Simulation summary

XeF₂ at the mono-H-terminated Si(110) surface, one H per topmost Si, coverage 0.80 per nm², reacted: split into Xe (unbound) and 2 × F (on Si), 2 Xe-F bonds opened | r2SCAN+rVV10 (remark: not checked against measurements; other products may be lower) | reactive adsorption energy E_ads vs. gas-phase adsorbate (more negative = stronger binding) -6.35 eV
N,N'-diisopropyl-N'',N''-dimethylguanidine adsorbed on α-cristobalite SiO2(101) with 4.9 single silanols per nm², coverage 0.61 per nm², reacted: C9H22N3 (with H from the surface, unbound) | RPBE-D3//r2SCAN+rVV10 (remark: the same calculation in r2SCAN+rVV10 missed its lab check; other products may be lower) | reactive adsorption energy E_ads vs. gas-phase adsorbate (more negative = stronger binding) -1.43 eV
SiH₃Cl adsorbed on the clean, buckled-dimer Ge(100)-p(2×2) surface, coverage 0.78 per nm², reacted: split into SiH3 (on Ge) and Cl (on Ge), 1 Si-Cl bond opened | HSE06-D3//r2SCAN+rVV10 (remark: the same calculation in r2SCAN+rVV10 missed its lab check; other products may be lower) | reactive adsorption energy E_ads vs. gas-phase adsorbate (more negative = stronger binding) -1.62 eV
AlMe3 adsorbed on chlorinated α-Al2O3(0001), with 5.1 terminal Cl and 5.1 bridging OH per nm², coverage 0.73 per nm², reacted: split into AlC2H6Cl (with Cl from the surface, on Cl) and CH3 (on Al), 1 Al-C bond opened | HSE06-D3//r2SCAN+rVV10 (remark: not checked against measurements; counts from the monomer, though the vapour can be largely dimers; other products may be lower) | reactive adsorption energy E_ads vs. gas-phase adsorbate (more negative = stronger binding) -1.00 eV
H₂S on clean RuAl(110), coverage 1.00 per nm², reacted: split into S (on Al and Ru) and 2 × H (on Ru), 2 S-H bonds opened | rev-vdW-DF2 (remark: the same calculation in r2SCAN+rVV10 missed its lab check; other products may be lower) | reactive adsorption energy E_ads vs. gas-phase adsorbate (more negative = stronger binding) -3.45 eV
SiMe3(OEt) adsorbed on bare Ru(0001), coverage 0.99 per nm², reacted: split into SiC4H11O (on Ru) and CH3 (on Ru), 1 Si-C bond opened | r2SCAN+rVV10 (remark: this method missed its lab check; other products may be lower) | reactive adsorption energy E_ads vs. gas-phase adsorbate (more negative = stronger binding) -1.82 eV
GaMe3 adsorbed on W(110), with half a layer of O in threefold hollows (2×1), coverage 0.88 per nm², reacted: split into GaC2H6 (on W) and CH3 (on W), 1 Ga-C bond opened | r2SCAN+rVV10 (remark: not checked against measurements; other products may be lower) | reactive adsorption energy E_ads vs. gas-phase adsorbate (more negative = stronger binding) -1.78 eV
XeF₂/Si₀.₅Ge₀.₅(100) adsorption system, clean p(2×2) substrate with buckled dimers, coverage 0.82 per nm², reacted: split into Xe (unbound) and 2 × F (on Si), 2 Xe-F bonds opened | r2SCAN+rVV10 (remark: this method missed its lab check; one random arrangement of the alloy) | reactive adsorption energy E_ads vs. gas-phase adsorbate (more negative = stronger binding) -8.05 eV